{"formula": "amorphous InGaZnO4 of low density (4.75 g/cm³)", "case": "In atom (bonded to 6 O at 2.11 to 2.30 Å), defect-free, quenched sample 2", "xc": "r²SCAN", "remark": "such values missed their lab check, which had only other elements; a learned potential made the glass", "¹¹⁵In NMR quadrupolar coupling parameter C_Q [MHz]": 212, "quadrupolar asymmetry parameter ηQ": 0.45}